Computed values

Calculations on the F_{O}–C_{O} pair in monoclinic hafnia (charge +2, spin 1/2, on the O site with 3 Hf at a mean 2.08 Å and the O site with 3 Hf at a mean 2.08 Å, about C1 symmetry, nucleus: Hf with 7 O at 2.03 to 2.23 Å, 3.14 Å from the atom with the most spin) with r2SCAN on HSE06 geometries yield a local spin population from Voronoi analysis of 0.011 electrons.
With HSE06, we obtain for the Pt_{Si}–N_{Si} pair in diamond cubic silicon (charge 0, spin 1/2, about C1 symmetry, nucleus: Si with 4 Si at 2.35 to 2.37 Å, 5.96 Å from the atom with the most spin) (remark: this charge is never the stable one) a local spin population from Voronoi analysis of 0.025 electrons, an integrated s spin density inside the atomic PAW sphere of 0.003 electrons, a site-projected net spin of p character (PAW sphere) of 0.010 electrons and a d-projected spin magnetization within the atom's PAW sphere of 0.001 electrons.
With r2SCAN on HSE06 geometries, we obtain for B on Si's site in 4H-SiC [P63mc] (4H polytype, charge 0, spin 1/2, on the hexagonal site of Si, about Cs symmetry, nucleus: C with 3 Si at 1.86 Å, with the most spin) a local spin population from Voronoi analysis of 0.555 electrons.
Calculations on the point defect Y_{Si} in β-silicon nitride (charge +1, spin 1, about Cs symmetry, nucleus: Si with 4 N at 1.73 to 1.75 Å, 3.32 Å from the atom with the most spin, mean of 2 alike) with HSE06 yield a local spin population from Voronoi analysis of 0.000 electrons, an integrated s spin density inside the atomic PAW sphere of -0.001 electrons, a site-projected net spin of p character (PAW sphere) of -0.001 electrons and a d-projected spin magnetization within the atom's PAW sphere of 0.001 electrons.
With PBEsol on HSE06 geometries, we obtain for the Ge_{Si}–Ge_{Si} pair in quartz (silicon dioxide) [No. 154] (charge -1, spin 1/2, about C1 symmetry, nucleus: Si with 4 O at 1.58 to 1.63 Å, 3.2 Å from the atom with the most spin) (remark: this charge is never the stable one) a local spin population from Voronoi analysis of 0.005 electrons.
Calculations on the H_{i}–P_{Si} pair in zinc blende Si0.5Ge0.5 [No. 216] (an ordered alloy, charge +1, spin 1/2, about C3v symmetry, nucleus: Ge with 1 H at 1.85 Å and 3 Si at 2.36 Å, with the most spin) with r2SCAN on HSE06 geometries (remark: this charge is never the stable one) yield a local spin population from Voronoi analysis of 0.298 electrons.